Task: estimate the r2SCAN+D3(BJ)-ATM+SOC result for a neutral missing Zn atom (next to 4 Te) in monoclinic MgZn3SeTe3 (Cm) (32-atom host supercell, chemical potentials taken from the elemental phases) (remark: doubtful: it includes the strain energy of another functional's geometry).
Answer: formation energy 2.6 eV

Q: What does optB88-vdW give for a neutral missing Rh atom in cubic Rh6SnSb (Fm-3m) (32-atom host supercell, chemical potentials taken from the elemental phases) (remark: doubtful: it includes the strain energy of another functional's geometry)?
A: The formation energy is 0.9 eV.

Task: estimate the r2SCAN+rVV10 result for neutral antisite Al on the vanadium sublattice in tetragonal VMnAl2 (P4/mmm) (32-atom host supercell, chemical potentials taken from the elemental phases) (remark: doubtful: it includes the strain energy of another functional's geometry).
Answer: formation energy 0.1 eV

Task: estimate the PBEsol result for the neutral Si self-interstitial in tetragonal Sn8GeSi7 (P-4) (32-atom host supercell, chemical potentials taken from the elemental phases).
Answer: formation energy 2.3 eV

Task: estimate the r2SCAN result for a neutral interstitial N atom in trigonal Au5Cu3Sn8 (P3m1) (48-atom host supercell, chemical potentials taken from the elemental phases).
Answer: formation energy 2.2 eV

Q: What does PBEsol give for a neutral missing F atom (5-fold site) in tetragonal Cs2MoF5 (P4/mmm) (32-atom host supercell, chemical potentials taken from the elemental phases)?
A: The formation energy is 5.4 eV.

Q: What does SevenNet-l3i5 (machine-learned potential) give for a neutral missing As atom (next to 3 Mg and 6 Ru) in hexagonal MgRuAs (P-62m) (54-atom host supercell, chemical potentials taken from the elemental phases)?
A: The formation energy is 2.0 eV.

Task: estimate the AM05 result for the neutral Sc self-interstitial in trigonal Sc3Si5 (P31m) (24-atom host supercell, Sc-rich regime) (remark: doubtful: it includes the strain energy of another functional's geometry).
Answer: formation energy 1.4 eV

Task: estimate the PBEsol result for a neutral interstitial F atom in monoclinic Ga5AlAs3Sb3 (Cm) (36-atom host supercell, chemical potentials taken from the elemental phases).
Answer: formation energy -2.7 eV

Q: What does r2SCAN give for neutral antisite Zr on the Pb sublattice in Zr2PbC MAX phase (32-atom host supercell, chemical potentials taken from the elemental phases) (remark: doubtful)?
A: The formation energy is 1.4 eV.

Q: What does HSE06+D3(BJ) give for a neutral missing Ta atom in trigonal Hf2TaS2Se4 (P3m1) (36-atom host supercell, chemical potentials taken from the elemental phases) (remark: doubtful: it includes the strain energy of another functional's geometry)?
A: The formation energy is 3.4 eV.

Task: estimate the PBEsol result for a neutral missing Nb atom (site 2 of 3) in tetragonal Nb5Mo3 (P4/mmm) (32-atom host supercell, Nb-rich regime).
Answer: formation energy 4.0 eV

Task: estimate the MACE-MPA-0 (machine-learned potential) result for a neutral missing Mg atom (next to 12 Mg) in hexagonal Mg14MnBi (P-6m2) (32-atom host supercell, chemical potentials taken from the elemental phases).
Answer: formation energy 0.7 eV

Task: estimate the PET-MAD-S 1.6 (machine-learned potential) result for neutral antisite Bi on the Mg sublattice in cubic Mg4Bi3 (I-43d) (28-atom host supercell, Bi-rich regime).
Answer: formation energy 1.0 eV

Task: estimate the rVV10 result for the neutral I self-interstitial in orthorhombic Au2BrI (Cmme) (32-atom host supercell, chemical potentials taken from the elemental phases).
Answer: formation energy 0.9 eV

Task: estimate the r2SCAN+rVV10 result for a neutral Hf-on-Ge antisite in HfGe2SiO8 (C2/m) (24-atom cell, from the pure elements) (remark: doubtful: it includes the strain energy of another functional's geometry).
Answer: formation energy -4.9 eV

Task: estimate the HSE06 result for neutral antisite W on the Mg sublattice in tetragonal Mg2WPd9 (P4/mmm) (48-atom host supercell, chemical potentials taken from the elemental phases) (remark: doubtful: it includes the strain energy of another functional's geometry).
Answer: formation energy 1.4 eV

Task: estimate the HSE06 result for neutral antisite W on the Ni sublattice (next to 4 Mo and 8 W) in tetragonal W3Mo3Ni2 (P4mm) (32-atom host supercell, chemical potentials taken from the elemental phases) (remark: doubtful: it includes the strain energy of another functional's geometry).
Answer: formation energy 1.2 eV

Task: estimate the r2SCAN+D3(BJ)-ATM result for a neutral O interstitial in InAl2BP4 (R3m) (32-atom cell, from the pure elements).
Answer: formation energy -3.7 eV

Q: What does HSE06 give for a neutral missing Zr atom in tetragonal ZrTi5C6 (P4/mmm) (48-atom host supercell, chemical potentials taken from the elemental phases) (remark: doubtful: it includes the strain energy of another functional's geometry)?
A: The formation energy is 9.9 eV.

Task: estimate the LDA result for the neutral Cu self-interstitial in hexagonal Mg14CuAl (P-6m2) (48-atom host supercell, chemical potentials taken from the elemental phases) (remark: doubtful: it includes the strain energy of another functional's geometry).
Answer: formation energy 0.0 eV

Task: estimate the HSE06 result for a neutral missing Cu atom in monoclinic Ag2CuAl (P2/m) (32-atom host supercell, chemical potentials taken from the elemental phases) (remark: doubtful: it includes the strain energy of another functional's geometry).
Answer: formation energy 0.7 eV

Task: estimate the HSE06 result for a neutral missing Cd atom (next to 4 Te) in rhombohedral Cd4Zn3Se2Te5 (R3m) (42-atom host supercell, chemical potentials taken from the elemental phases) (remark: doubtful: it includes the strain energy of another functional's geometry).
Answer: formation energy 2.8 eV

Q: What does TM give for a neutral Ta vacancy in Ta2PdSe6 (C2/m) (27-atom cell, from the pure elements) (remark: doubtful: it includes the strain energy of another functional's geometry)?
A: The formation energy is 5.3 eV.

Q: What does PET-OMat-S (machine-learned potential) give for neutral antisite Ir on the Ca sublattice in tetragonal Ca2Ir3ZnGa4 (P-4m2) (30-atom host supercell, chemical potentials taken from the elemental phases)?
A: The formation energy is 3.4 eV.

Q: What does HSE06 give for a neutral missing Nb atom (next to 6 Mn, 6 Nb and 2 Ru) in orthorhombic Nb6Mn5Ru (Immm) (24-atom host supercell, chemical potentials taken from the elemental phases) (remark: doubtful: it includes the strain energy of another functional's geometry)?
A: The formation energy is 4.2 eV.

Q: What does PET-OMat-S (machine-learned potential) give for a neutral missing Mg atom in hexagonal MgFe2 (P63/mmc) (36-atom host supercell, Mg-rich regime)?
A: The formation energy is 2.5 eV.

Q: What does PBEsol give for neutral antisite La on the Sr sublattice in tetragonal SrLa2InN (P4/mmm) (30-atom host supercell, chemical potentials taken from the elemental phases)?
A: The formation energy is -0.6 eV.

Task: estimate the r2SCAN result for a neutral missing Co atom in cubic MnCoPtZn (F-43m) (32-atom host supercell, chemical potentials taken from the elemental phases).
Answer: formation energy 0.4 eV

Q: What does PBEsol give for a neutral missing Ni atom (site 3 of 4) in tetragonal Hf2PdNi9 (P4/mmm) (48-atom host supercell, chemical potentials taken from the elemental phases)?
A: The formation energy is 1.6 eV.

Task: estimate the r2SCAN+rVV10+SOC result for a neutral Y-on-Bi antisite in Y2Ge2Bi (P4/mbm) (30-atom cell, from the pure elements).
Answer: formation energy -1.5 eV

Task: estimate the PBEsol result for a neutral missing Ta atom in tetragonal Ta4CoAl (P4/mcc) (24-atom host supercell, chemical potentials taken from the elemental phases).
Answer: formation energy 3.6 eV